Simulation summary

Within r2SCAN on r2SCAN+rVV10 geometries, an O atom (in Cl3HMoO2; bonded to H, O and Mo; donating an H bond to O) of the adsorbed product of the step O-MoCl4* + H2O2 → O-MoCl3(OOH)* + HCl (earlier: MoCl5 binds at O-H and loses Cl as HCl) on α-cristobalite SiO2(101) with 4.9 single silanols per nm² (coverage 0.61 per nm²) (remark: the product may have lower forms) is found to have a Q_Bader of O (ground state) of -0.64 e.
A nearest-neighbor N(O)–W(Hf) pair in ordered Hf0.5Zr0.5O2 [Pc] (polar orthorhombic phase, alternating Hf/Zr (001) layers, charge state +3, O site coordinated by 2 Hf (2.04–2.13 Å) and 1 Zr (2.17 Å)) was studied in r2SCAN, where its Bader atomic charge at a single O site (distance to defect centre: 1.6 Å) equals -0.88 e, its average Bader charge of 3 O atoms 2.2 Å from the defect center equals -1.26 e, its Bader atomic charge at a single O site (distance to defect centre: 2.6 Å) equals -1.23 e, its Bader atomic charge at a single O site (distance to defect centre: 2.8 Å) equals -1.26 e, its average Bader charge of 2 O atoms 3.1 Å from the defect center equals -1.31 e and its Bader atomic charge at a single Zr site (distance to defect centre: 3.2 Å) equals 2.66 e.
Mg on Al's site next to Si on Al's site in rhombohedral LaAlO3 [R-3c] (charge 0) was studied in r2SCAN, where its Bader atomic charge at a single O site (distance to defect centre: 3.7 Å) equals -1.57 e, its Bader atomic charge at a single O site (distance to defect centre: 3.9 Å) equals -1.51 e and its Bader atomic charge at a single La site (distance to defect centre: 4.6 Å) equals 2.15 e.
A surface O atom (bonded to 2 H and Ga; donating an H bond to Br; 0.2 Å below the adsorbate-free surface's top heavy atom) beside reacted HBr (split into Br (on Ga) and H (on O)) on hydroxylated β-Ga2O3(010) (5.8 terminal OH/nm², 5.8 bridging OH/nm²) (adsorbate coverage of 0.73 per nm²) was studied in r2SCAN on r2SCAN+rVV10 geometries (remark: other products may be lower), where its Q_Bader of O (ground state) equals -1.32 e and its QTAIM charge of O in the presence of the core hole, including the hole's charge equals -1.24 e.
A surface O atom (bonded to 2 Al, and to W of the adsorbate; 0.1 Å above the adsorbate-free surface's top heavy atom) beside the adsorbed product of the step O-H* + O-WCl4* → (O)2WCl3* + HCl (earlier: WCl5 binds at O-H and loses Cl as HCl) on hydroxylated α-Al2O3(0001), with 15.3 bridging OH per nm² (coverage 0.73 per nm²) was studied in r2SCAN on r2SCAN+rVV10 geometries (remark: the product may have lower forms; less sure, as electrons probably drifted into a level that the hole pulls down), where its QTAIM charge of O in the presence of the core hole, including the hole's charge equals -0.79 e.
A surface O atom (bonded to H and Hf, and to Al of the adsorbate; level with the adsorbate-free surface's top heavy atom) beside the adsorbed product of the step O-H* + AlCl3 → O-AlCl2* + HCl on HfO2 (amorphous, 6.7 surface OH per nm²) (adsorbate coverage of 0.84 per nm²) was studied in r2SCAN on r2SCAN+rVV10 geometries (remark: one small patch, and a learned potential made the glass; the product may have lower forms), where its Q_Bader of O (ground state) equals -1.46 e and its QTAIM charge of O in the presence of the core hole, including the hole's charge equals -0.87 e.
Within r2SCAN, a nearest-neighbor Si(Zr)–Sr(Zr) pair in m-zirconium dioxide (defect charge of -2) is found to have a Bader atomic charge at a single O site (distance to defect centre: 0.5 Å) of -1.51 e, a Bader atomic charge at a single Zr site (distance to defect centre: 2.5 Å) of 2.62 e, a Bader atomic charge at a single O site (distance to defect centre: 2.7 Å) of -1.51 e, a net Bader charge of one oxygen atom located 2.8 Å from the center of the defect, for the lower-valued of 2 kinds of site there of -1.35 e, a Bader charge of one O atom 2.8 Å from the defect center (higher value of the 2 types at that distance) of -1.29 e and a net Bader charge of one oxygen atom located 2.9 Å from the center of the defect, for the lower-valued of 2 kinds of site there of -1.48 e.
Within r2SCAN, a nearest-neighbor B(Mg)–N(O) pair in magnesium oxide (MgO) [Fm-3m] (defect charge of -2) is found to have a Bader atomic charge at a single O site (distance to defect centre: 3.8 Å) of -1.65 e and an average Bader charge of 3 Mg atoms 4.5 Å from the defect center of 1.65 e.
A surface O atom (bonded to 2 Ti, and to Ti of the adsorbate; 0.1 Å above the adsorbate-free surface's top heavy atom) beside the adsorbed product of the step Ti(OiPr)4 → Ti(OiPr)3* + OiPr* on pristine anatase TiO2(101) (adsorbate coverage of 0.86 per nm²) was studied in r2SCAN on r2SCAN+rVV10 geometries (remark: the product may have lower forms), where its Q_Bader of O (ground state) equals -1.18 e and its QTAIM charge of O in the presence of the core hole, including the hole's charge equals -0.76 e.
Within r2SCAN on r2SCAN+rVV10 geometries, a surface O atom (bonded to 3 La, and to Hf of the adsorbate; 0.7 Å below the adsorbate-free surface's top heavy atom) beside intact adsorbed HfCl4 on hexagonal La2O3(0001) hydroxylated to 10.0 OH groups/nm² (adsorbate coverage of 0.83 per nm²) (remark: one of several forms of this termination; the surface is metastable, as it has a lower form; a bond of the surface opens; a little less sure, as it converged slowly) is found to have a QTAIM charge of O in the presence of the core hole, including the hole's charge of -0.81 e.
An O atom (bonded to 3 Al at 1.81 to 1.84 Å; 4.4 Å into the amorphous Al2O3 from the electrode's outer plane) in a stack of amorphous Al2O3 film between (111)-oriented platinum electrodes was studied in r2SCAN (remark: one small model of the interface), where its topological (Bader) charge of O in the ground state equals -1.73 e and its electron accumulation on the atom upon its core ionization, counted over bands within approx. 1 eV of the Fermi level equals 0.00.
Si on Y's site next to a vacancy of O in cubic Y2O3 [Ia-3] (charge +1, on the Y site with 6 O at 2.25 to 2.33 Å) was studied in r2SCAN, where its Bader atomic charge at a single O site (distance to defect centre: 2.3 Å) equals -1.59 e, its Bader atomic charge at a single O site (distance to defect centre: 2.5 Å) equals -1.59 e, its Bader atomic charge at a single O site (distance to defect centre: 2.6 Å) equals -1.59 e, its average Bader charge of 2 O atoms 2.8 Å from the defect center equals -1.42 e, its Bader atomic charge at a single Y site (distance to defect centre: 2.9 Å) equals 2.15 e and its Bader atomic charge at a single Y site (distance to defect centre: 3.0 Å) equals 2.14 e.
Within r2SCAN on r2SCAN+rVV10 geometries, a surface O atom (bonded to H and Ta, and to Al of the adsorbate; 0.7 Å below the adsorbate-free surface's top heavy atom; one of 2 alike) beside the adsorbed product of the step O-H* + O-AlMe(OiPr)* → (O)2Al(OiPr)* + CH4 (earlier: AlMe2(OiPr) monomer binds at O-H and loses Me as CH4) on Ta2O5 (amorphous, 4.7 surface OH per nm²) (adsorbate coverage of 0.79 per nm²) (remark: one small patch, and a learned potential made the glass; the surface is metastable, as it has a lower form; the product may have lower forms) is found to have a Q_Bader of O (ground state) of -1.41 e, a QTAIM charge of O in the presence of the core hole, including the hole's charge of -0.84 e and a max–min spread in initial-state O 1s chemical shifts among like atoms of 0.05 eV.
An O atom (bonded to Ru) of intact adsorbed RuO4 on adsorbate-free Pd(111) (adsorbate coverage of 0.95 per nm²) was studied in r2SCAN on r2SCAN+rVV10 geometries, where its Q_Bader of O (ground state) equals -0.60 e.
Within r2SCAN on r2SCAN+rVV10 geometries, an O atom (in C5H7O2; bonded to C, and to Si of the surface; one of 2 alike) of reacted acetylacetone (enol) (split into C5H7O2 (on Si) and H (on N)) on β-Si3N4 (10-10) surface without adsorbates (adsorbate coverage of 0.76 per nm²) (remark: other products may be lower) is found to have a Q_Bader of O (ground state) of -1.38 e.
Os(Ge) in rutile germania [P4_2/mnm] (charge +2, atom: O with 2 Ge at 1.90 to 1.97 Å and 1 Os at 1.92 Å, 1.9 Å from the defect) was studied in r2SCAN, where its QTAIM atomic charge of O in the ground state equals -1.08 e and its shift in the QTAIM atomic charge of O from its value in the defect-free crystal equals 0.21 e.
Within r2SCAN, a nearest-neighbor Si(Hf)–Y(Hf) pair in zircon-type hafnium silicate (defect charge of -1) is found to have a Bader atomic charge at a single O site (distance to defect centre: 1.2 Å) of -1.60 e, a Bader atomic charge at a single O site (distance to defect centre: 1.4 Å) of -1.60 e, a Bader atomic charge at a single Si site (distance to defect centre: 1.6 Å) of 3.18 e, a 2-atom average QTAIM charge for the lower-valued of 2 kinds of O site 2.6 Å from the defect centre of -1.58 e, an average Bader charge of 2 O atoms 2.6 Å from the defect center (higher-valued of 2 types at that distance) of -1.51 e and a Bader atomic charge at a single Si site (distance to defect centre: 2.8 Å) of 3.18 e.
Within r2SCAN, an O atom (bonded to 1 Hf at 1.97 Å and 2 Mo at 2.00 to 2.08 Å; 4.1 Å from the defect's centre; 1.2 Å outside the electrode's outer plane) at Al on Hf's site (3.3 Å into the monoclinic HfO2(010) from the electrode's outer plane) in a stack of monoclinic HfO2(010) between Mo(110) electrodes with 5.6 more O per nm² (remark: one small model of the interface; atoms move off their sites) is found to have a topological (Bader) charge of O in the ground state of -1.26 e.
Within r2SCAN on r2SCAN+rVV10 geometries, a surface O atom (bonded to H and Zn, and to Zn of the adsorbate; donating an H bond to O; 0.7 Å above the adsorbate-free surface's top heavy atom) beside the adsorbed product of the step O-ZnMe* + H2O → O-Zn(OH)* + CH4 (earlier: ZnMe2 binds at O-H and loses Me as CH4) on (0001) face of wurtzite-structure ZnO after hydroxylation, carrying 5.6 OH bridges per nm² (adsorbate coverage of 0.92 per nm²) (remark: the slab has an unscreened polarization field; the product may have lower forms) is found to have a Q_Bader of O (ground state) of -1.32 e and a QTAIM charge of O in the presence of the core hole, including the hole's charge of -0.84 e.
An O atom (bonded to C, and to 2 Mo of the surface; one of 2 alike) of intact adsorbed Co(CO)3(NO) on bare Mo(110) (coverage 0.89 per nm²) was studied in r2SCAN on r2SCAN+rVV10 geometries, where its Q_Bader of O (ground state) equals -1.17 e, its QTAIM charge of O in the presence of the core hole, including the hole's charge equals -0.77 e and its core-hole-induced increase in the adsorbate's Bader electron count (overestimates CT) equals 0.80.
A nearest-neighbor V(O)–H(i) pair in tetragonal tin monoxide (charge +1, atom: O with 4 Sn at 2.19 to 2.29 Å, 2.6 Å from the defect) was studied in r2SCAN (remark: the H fills the vacancy), where its QTAIM atomic charge of O in the ground state equals -1.31 e and its shift in the QTAIM atomic charge of O from its value in the defect-free crystal equals 0.01 e.
Within r2SCAN on r2SCAN+rVV10 geometries, a surface O atom (bonded to 2 Cu, and to C of the adsorbate; 0.1 Å above the adsorbate-free surface's top heavy atom) beside intact adsorbed Mo(CO)6 on bare Cu2O (111) substrate (adsorbate coverage of 0.81 per nm²) (remark: another termination may be more stable; the surface is metastable, as it has a lower form; partly dissociated, with a bond stretched by over 18%; includes a rearrangement of the slab; a bond of the surface opens; less sure, as electrons probably drifted into a level that the hole pulls down) is found to have a QTAIM charge of O in the presence of the core hole, including the hole's charge of -0.75 e.
Within r2SCAN, a nearest-neighbor Ga(In)–Zn(In) pair in bixbyite indium(III) oxide [Ia-3] (defect charge -1, sites: In (6 × O at 2.18 Å) and In (6 × O at 2.13–2.23 Å)) is found to have an average Bader charge of 2 O atoms 1.4 Å from the defect center of -1.29 e, a Bader atomic charge at a single O site (distance to defect centre: 2.6 Å) of -1.29 e, a Bader atomic charge at a single O site (distance to defect centre: 2.7 Å) of -1.28 e, an average Bader charge of 2 O atoms 2.8 Å from the defect center of -1.29 e, an average Bader charge of 2 In atoms 2.8 Å from the defect center of 1.93 e and a Bader atomic charge at a single O site (distance to defect centre: 3.1 Å) of -1.28 e.
Within r2SCAN, C on B's site next to O on N's site in h-BN [P63/mmc] (at the measured lattice, charge 0, atom: O with 2 B at 1.39 Å, part of the defect) is found to have a QTAIM atomic charge of O in the ground state of -1.57 e.